tetragonal La2Pd2In intermetallic in P4/mbm, #127, neutral missing La atom, simulation box of 30 atoms
functional: r2SCAN meta-GGA
average outward displacement of the defect's nearest neighbors: -0.059 Å
maximum atomic displacement in the host lattice: 0.145 Å

orthorhombic AsGa5N2P2(100) surface in Imm2, #44, 7.3 Å thin film
functional: PET-MAD-S 1.6+D3(BJ) (machine-learned potential)
surface formation energy: 1.0 J/m^2

tetragonal Fe2CoNi4 intermetallic in I4/mmm, #139
functional: MACE-MPA-0 (machine-learned potential)
lowest zone-centre optic mode frequency (negative when imaginary): 91.01 cm^-1

trigonal calcium indium nitride Ca9In3N2 in P-3m1, #164
functional: r2SCAN meta-GGA
lattice constant a: 7.069 Å
lattice parameter c: 8.693 Å

Hf3O in P6322, (11-20) surface, 8.3 Å film
functional: r2SCAN meta-GGA
average nearest-neighbor distance: 2.216 Å
z_max − z_min of the slab's atomic positions: 7.017 Å
shortest interatomic distance: 2.125 Å

tetragonal Pd9AuSn2 intermetallic in P4/mmm, #123, neutral missing Sn atom, simulation box of 24 atoms
functional: r2SCAN meta-GGA
density of states within about 0.4 eV of the Fermi energy: 0.867 states/eV per atom

rhombohedral manganese platinum sulfide Mn3PtS8 in R-3m, #166
functional: PBEsol+DMFT
maximum long-time d-shell magnetic moment in the paramagnetic phase: 3.194 μ_B
largest instantaneous d-shell moment m_inst: 3.421 μ_B

ZnAs2 in P43212, (100) surface, 8.0 Å film
functional: GGA-PBEsol
electron affinity: 4.4 eV

tetragonal GeRh2SiSr(110) surface in P4/nmm, #129, 6.3 Å thin film
functional: r2SCAN+SOC
density of states within about 0.2 eV of the Fermi energy: 0.590 states/eV per atom

trigonal Ru3Pt2Ni intermetallic in P3m1, #156
functional: GGA-PBEsol
remark: without LO-TO splitting
highest optical phonon frequency at Γ: 288 cm^-1

tetragonal UCu4Al8 intermetallic in I4/mmm, #139
functional: GGA-PBEsol
lattice constant a: 8.743 Å
lattice parameter c: 5.062 Å
measured: a = 8.763, c = 5.104 Å (CeMn4Al8 type)

tetragonal Ag2CuPS4 in I-4, #82
functional: HSE06 hybrid DFT
calculated E_gap: 2.4 eV

NpI3 in Cmcm, sheet, 2 layers
functional: r2SCAN+D3(BJ)
maximum atom-resolved spin moment: 3.867 μ_B

triclinic ordered Mg0.75Zn0.25Ga in P-1, #2, neutral Zn antisite on the Ga site, simulation box of 32 atoms
functional: r2SCAN meta-GGA
density of states within about 0.4 eV of the Fermi energy: 0.317 states/eV per atom

Y2PdCuAl4 in Amm2, (010) surface, 8.5 Å film
functional: AM05
WF: 3.5 eV

TaGe in P213, Si substituting for Ge, 1 in 16
functional: r2SCAN meta-GGA
density of states within about 0.4 eV of the Fermi energy: 0.334 states/eV per atom

Co2AgAl in P3m1, (11-20) surface, 6.7 Å film
functional: r2SCAN+rVV10
WF: 4.3 eV

rhombohedral indium bismuth selenide In3Bi3Se8 in R-3m, #166, Pb on the Bi site, on 1 of 6 sublattice sites
functional: HSE06 hybrid DFT
density of states within about 0.4 eV of the Fermi energy: 0.179 states/eV per atom

hexagonal MgScGa intermetallic in P63/mmc, #194
functional: r2SCAN+SOC
mean atomic volume: 19 Å³/atom

hexagonal ordered Sn0.5Ge0.5(10-11) surface in P63/mmc, #194, H-terminated 10.9 Å slab
functional: r2SCAN meta-GGA
electron affinity: 3.8 eV

rhombohedral Au2CuZn4 intermetallic in R-3m, #166, (0001) slab, 20.4 Å thin film
functional: r2SCAN meta-GGA
density of states within about 0.2 eV of the Fermi energy: 0.249 states/eV per atom

germanous oxide, Al on the Ge site in a sheet, x_Al = 25%
functional: DFT-LDA
remark: doubtful
electron affinity: 3.8 eV

Br2OY2, neutral missing Br atom (4-fold site) in a sheet, simulation box of 20 atoms
functional: r2SCAN meta-GGA
remark: doubtful
WF: 3.8 eV

orthorhombic Ca2AgIn intermetallic in Pmma, #51
functional: SevenNet-0 (machine-learned potential)
bulk modulus: 37 GPa

tetragonal BaAu2AlSn intermetallic in P4/nmm, #129, neutral Sn antisite on the Au site (4-fold site), simulation box of 30 atoms
functional: GGA-PBEsol
remark: doubtful: a label or description may not fit the structure that was computed
density of states within about 0.4 eV of the Fermi energy: 0.454 states/eV per atom

Sc5GeSe5 in C2/m
functional: r2SCAN meta-GGA
density of states within about 0.4 eV of the Fermi energy: 0.242 states/eV per atom
Hill-averaged shear modulus GH: 50.34 GPa
Hill-averaged Young's modulus: 122.7 GPa
VRH Poisson's ratio: 0.219
polycrystalline P-wave velocity: 5.439 km s⁻¹
transverse sound velocity vt of the polycrystalline aggregate: 3.263 km s⁻¹

monoclinic zirconium titanium nitride Zr2Ti2N3(001) surface in C2/m, #12, 10.2 Å thin film
functional: HSE12
WF: 3.5 eV

cubic manganese rhodium boride Mn2Rh6B in Fm-3m, #225
functional: r2SCAN+rVV10
remark: doubtful: it includes the strain energy of another functional's geometry
enthalpy of formation: -0.3 eV/atom

MgPt2Zn2Ga2 in R-3m, (11-20) surface, 4.3 Å film
functional: r2SCAN meta-GGA
WF: 4.1 eV

NaTaOCl4, neutral Ta vacancy in a sheet, 28-atom cell
functional: HSEsol
calculated largest eigenvalue gap in the neighborhood of the Fermi level: 3.051 eV
calculated energy gap between occupied and unoccupied states: 0.821 eV
net spin magnetic moment per cell: 1 μ_B
maximum atom-resolved spin moment: 0.364 μ_B

BaAg2BSe4 in I-42m, (100) surface, 13.6 Å film
functional: r2SCAN meta-GGA
average nearest-neighbor distance: 2.355 Å
z_max − z_min of the slab's atomic positions: 12.84 Å
shortest interatomic distance: 2.048 Å

La4Ga2Al in R-3m, (10-11) surface, 8.8 Å film
functional: GGA-PBEsol
WF: 2.8 eV